DFT results

formula  symmetry  case  theory  remark  result
orthorhombic Nb4Al3  Cmmm  -  SCAN+rVV10  -  DOS within ~0.4 eV of EF 0.760 states/eV per atom
NiTa2Se6  -  Br_{Se} (site 2 of 3) in a sheet, on 1 of 18 sublattice sites  HISS  -  DOS within ~0.4 eV of EF 0.110 states/eV per atom
G-phase MnAl12  -  Tl_{Al}, 4.17% Tl-doped  vdW-DF-cx  -  DOS within ~0.4 eV of EF 0.319 states/eV per atom
trigonal IrGe4  P3_121  -  HISS  -  DOS within ~0.4 eV of EF 0.149 states/eV per atom
triclinic MgZrZnSn  P-1  -  LDA  -  DOS within ~0.4 eV of EF 0.375 states/eV per atom
Nb6WZn  I4/mmm  Cu substituting for Zn, 1 in 4  PBEsol  -  DOS within ~0.4 eV of EF 0.982 states/eV per atom
tetragonal ZrPt5As  P4/mmm  -  HSE06  -  DOS within ~0.4 eV of EF 0.295 states/eV per atom
rhombohedral Tb2PtAl6Si4  R-3m  Au_{Pt}, on 1 of 4 sublattice sites  PBEsol  -  DOS within ~0.4 eV of EF 1.132 states/eV per atom; spin polarisation near the Fermi level -76.97 %; total spin magnetic moment of the cell 46.38 μB; max. atomic spin moment ms 5.806 μB
AuAg14Bi  Amm2  neutral Ag vacancy (site 3 of 7), 32-atom cell  HSE06  -  DOS within ~0.4 eV of EF 0.256 states/eV per atom
FeSi2  P4/mmm  Sc substituting for Fe, 12.5% Sc  LDA  -  DOS within ~0.4 eV of EF 0.526 states/eV per atom; total spin magnetic moment of the cell 0.025 μB; max. atomic spin moment ms 0.004 μB
TiNi2Cu  P4/mmm  -  sX-LDA  -  DOS within ~0.4 eV of EF 0.389 states/eV per atom
trigonal Mo3SnS6Se2  P3m1  N_{S} (site 2 of 6), on 1 of 18 sublattice sites  LDA  -  DOS within ~0.4 eV of EF 0.128 states/eV per atom
orthorhombic VCrFe10Pd4  Cmmm  -  r2SCAN  doubtful  DOS within ~0.4 eV of EF 0.779 states/eV per atom; spin polarisation near the Fermi level -38.18 %; max. atomic spin moment ms 3.068 μB
orthorhombic Pd8InGa2  Immm  Au_{Pd} (next to 2 Ga, 2 In and 7 Pd), on 1 of 24 sublattice sites  PBEsol  -  DOS within ~0.4 eV of EF 0.403 states/eV per atom
cubic Ba2CoTaO6  Fm-3m  W_{Ta}, on 1 of 4 sublattice sites  AM05  -  DOS within ~0.4 eV of EF 0.424 states/eV per atom; spin polarisation near the Fermi level -59.16 %; total spin magnetic moment of the cell 14.2 μB; max. atomic spin moment ms 2.750 μB
trigonal BaCaZn2Ge2  P-3m1  neutral V_{Ca}, 24-atom host supercell  PBEsol  -  DOS within ~0.4 eV of EF 0.430 states/eV per atom
cubic Al5Se8  F-43m  -  HSE06  -  DOS within ~0.4 eV of EF 0.396 states/eV per atom
cubic YScAgIn  F-43m  neutral V_{Ag}, 32-atom host supercell  HSE06  -  DOS within ~0.4 eV of EF 0.517 states/eV per atom
rhombohedral ordered CaMg1.5Zn0.5  R-3m  Sn_{Zn}, on 1 of 4 sublattice sites  r2SCAN  -  DOS within ~0.4 eV of EF 0.566 states/eV per atom
orthorhombic Ca6Au5Cu  Cmmm  -  r2SCAN+SOC  -  DOS within ~0.4 eV of EF 0.568 states/eV per atom
tetragonal ZrIrGa5  P4/mmm  -  PBEsol  -  DOS within ~0.4 eV of EF 0.376 states/eV per atom
rhombohedral SrIrZn2  R3m  Pt_{Ir}, on 1 of 8 sublattice sites  PBEsol  doubtful  DOS within ~0.4 eV of EF 0.453 states/eV per atom
1T-tantalum disulfide  -  Cr_{Ta}, 11.1% Cr-doped  HSE06  -  DOS within ~0.4 eV of EF 0.333 states/eV per atom; spin polarisation near the Fermi level -2.61 %; total spin magnetic moment of the cell 2.478 μB; max. atomic spin moment ms 2.801 μB
trigonal PtPbAsO6  P312  neutral As_{i}, 27-atom host supercell  HSE06  -  DOS within ~0.4 eV of EF 0.000 states/eV per atom